According to r²SCAN+rVV10 and r²SCAN, NbSe2Cl2 in P-1 has a frequency of the most intense IR-active phonon of 274 cm⁻¹, an intensity of the strongest IR band of 215 km/mol, an infrared intensity sum of 520 km/mol and a largest ωLO among the polar modes of 355 cm⁻¹. At the r²SCAN+rVV10 and r²SCAN level, VO(PO4) (vanadyl phosphate) in C2/m shows a frequency of the most intense IR-active phonon of 982 cm⁻¹, an intensity of the strongest IR band of 2525 km/mol, an infrared intensity sum of 9452 km/mol and a largest ωLO among the polar modes of 1191 cm⁻¹. At the r2SCAN level, RbSbF6 (rubidium hexafluoroantimonate) in R-3 shows a frequency of the most intense IR-active phonon of 634 cm⁻¹, an intensity of the strongest IR band of 523 km/mol, an infrared intensity sum of 1219 km/mol and a largest ωLO among the polar modes of 680 cm⁻¹. At the r²SCAN+rVV10 and r²SCAN level, ZnIn2Te2Se2 in C2 shows a frequency of the most intense IR-active phonon of 193 cm⁻¹, an intensity of the strongest IR band of 248 km/mol, an infrared intensity sum of 1124 km/mol and a largest ωLO among the polar modes of 217 cm⁻¹.